Calculated properties

* fcc Cu(111)/CsCl-type ScAl(110) interface, listed from the bottom up, matched at 20:7 surface cells, strained by up to 0.9%, each crystal's close-packed rows turned from the last one's by 6°: r²SCAN (remark: an idealized interface) net Bader charge of the lower Cu normalized to interface area -6.1 e/nm², net Bader charge per area of the upper ScAl 6.1 e/nm²
* the fcc Cu(111) / FeB-type HfSi(010) junction, listed from the bottom up, matched at 12:2 surface cells, strained by up to 2.3%, each crystal's close-packed rows turned from the last one's by 1°: r²SCAN (remark: an idealized interface) net Bader charge of the lower Cu normalized to interface area -2.7 e/nm², net Bader charge per area of the upper HfSi 2.7 e/nm²
* fcc Cu(111) / 7 atomic planes of Ta-terminated rock-salt TaN(111) / 4 atomic planes of hcp Ru(0001) / fcc Cu(111) junction, listed from the bottom up, matched at 13:9:12:13 surface cells, strained by up to 1.6%, each crystal's close-packed rows turned from the last one's by 14° then 30° then 16°, the two leads aligned: r²SCAN (remark: an idealized interface; a lower structure may exist) net Bader charge of the lower Cu normalized to interface area -4.4 e/nm², Bader charge per area on the TaN (positive = electron deficit) 10.2 e/nm², net charge per unit area of the Ru from Bader analysis -6.1 e/nm², Bader charge per area on the upper Cu (positive = electron loss) 0.3 e/nm²
* fcc Cu(111)/TiC(001)/fcc Cu(111) junction with 4 atomic layers of rock-salt TiC, listed from the bottom up, matched at 5:3:5 surface cells, strained by up to 1.8%, each crystal's close-packed rows turned from the last one's by 14° then 14°, the two leads aligned: r²SCAN (remark: an idealized interface) net Bader charge of the lower Cu normalized to interface area 0.3 e/nm², Bader charge per area on the TiC (positive = electron deficit) -0.6 e/nm², Bader charge per area on the upper Cu (positive = electron loss) 0.3 e/nm²
* the fcc Cu(111) / 4 atomic planes of bcc Ta(110) / hcp Ru(0001) junction, listed from the bottom up, matched at 25:18:22 surface cells, strained by up to 1.4%, each crystal's close-packed rows turned from the last one's by 10° then 5°: r²SCAN (remark: an idealized interface) net Bader charge of the lower Cu normalized to interface area -3.9 e/nm², net charge per unit area of the Ta from Bader analysis 9.2 e/nm², Bader charge per area on the upper Ru (positive = electron loss) -5.2 e/nm²
* fcc Cu(111) / one sheet of 2H-MoS2 / fcc Cu(111) junction, listed from the bottom up, matched at 19:12:19 surface cells, strained by up to 0.1%, each crystal's close-packed rows turned from the last one's by 7° then 7°, the two leads twinned, taking the sheet's zigzag rows: r2SCAN+rVV10 (remark: an idealized interface) net Bader charge of the lower Cu normalized to interface area 1.5 e/nm², net Bader charge per area of the 2H-MoS2 -3.1 e/nm², Bader charge per area on the upper Cu (positive = electron loss) 1.5 e/nm²
* Cu/Ru/Cu via interface, fcc Cu(111) on both sides, with 7 atomic planes of hcp Ru(0001), listed from the bottom up, matched at 13:12:13 surface cells, strained by up to 1.8%, each crystal's close-packed rows turned from the last one's by 16° then 16°, the two leads aligned: r²SCAN (remark: an idealized interface) net Bader charge of the lower Cu normalized to interface area 0.2 e/nm², net charge per unit area of the Ru from Bader analysis -0.5 e/nm², Bader charge per area on the upper Cu (positive = electron loss) 0.2 e/nm²
* fcc Cu(111) / about 10 Å of melt-quenched Ta / fcc Cu(111) junction, the lowest in energy of 3 small samples, listed from the bottom up, close-packed rows parallel, the two leads aligned: r²SCAN (remark: a learned potential made the glass; the film is partly ordered) net Bader charge of the lower Cu normalized to interface area -3.7 e/nm², net charge per unit area of the Ta from Bader analysis 7.4 e/nm², Bader charge per area on the upper Cu (positive = electron loss) -3.7 e/nm²
* fcc Cu(111)/ThSi2-type LaSi2(100) interface, listed from the bottom up, matched at 22:2 surface cells, strained by up to 2.5%, each crystal's close-packed rows turned from the last one's by 12°: r²SCAN (remark: an idealized interface) net Bader charge of the lower Cu normalized to interface area -1.7 e/nm², net Bader charge per area of the upper LaSi2 1.7 e/nm²
* the fcc Cu(001) / Si-terminated C11b MoSi2(001) junction, listed from the bottom up, matched at 8:5 surface cells, strained by up to 0.1%, each crystal's close-packed rows turned from the last one's by 18°: r²SCAN (remark: an idealized interface) net Bader charge of the lower Cu normalized to interface area -1.3 e/nm², net Bader charge per area of the upper MoSi2 1.3 e/nm²
* fcc Cu(111) / AlAu2-terminated P21/m AuAl(101) junction, listed from the bottom up, matched at 11:2 surface cells, strained by up to 2.1%, each crystal's close-packed rows turned from the last one's by 7°: r²SCAN (remark: an idealized interface) net Bader charge of the lower Cu normalized to interface area -0.8 e/nm², net Bader charge per area of the upper AuAl 0.8 e/nm²
* fcc Cu(111) / Ti-terminated C49 TiSi2(010) junction, listed from the bottom up, matched at 16:7 surface cells, strained by up to 0.5%, close-packed rows parallel: r²SCAN (remark: an idealized interface) net Bader charge of the lower Cu normalized to interface area -2.6 e/nm², net Bader charge per area of the upper TiSi2 2.6 e/nm²
* fcc-Cu(111)/bcc-Nb(110) (4 ML)/fcc-Cu(111) junction, listed from the bottom up, matched at 14:10:14 surface cells, strained by up to 2.1%, each crystal's close-packed rows turned from the last one's by 9° then 9°, the two leads aligned: r²SCAN (remark: an idealized interface) net Bader charge of the lower Cu normalized to interface area -3.8 e/nm², net charge per unit area of the Nb from Bader analysis 7.6 e/nm², Bader charge per area on the upper Cu (positive = electron loss) -3.8 e/nm²
* fcc Cu(111)/Ti-terminated NaCl-type TiN(111) (7 atomic layers)/fcc Cu(111) stack, listed from the bottom up, matched at 13:9:13 surface cells, strained by up to 1%, each crystal's close-packed rows turned from the last one's by 14° then 14°, the two leads aligned: r²SCAN (remark: an idealized interface) net Bader charge of the lower Cu normalized to interface area -6.2 e/nm², Bader charge per area on the TiN (positive = electron deficit) 12.3 e/nm², Bader charge per area on the upper Cu (positive = electron loss) -6.2 e/nm²
* fcc-Cu(111)/B20-CoSi(001) interface, listed from the bottom up, matched at 14:4 surface cells, strained by up to 0.5%, each crystal's close-packed rows turned from the last one's by 8°: r²SCAN (remark: an idealized interface) net Bader charge of the lower Cu normalized to interface area -0.1 e/nm², net Bader charge per area of the upper CoSi 0.1 e/nm²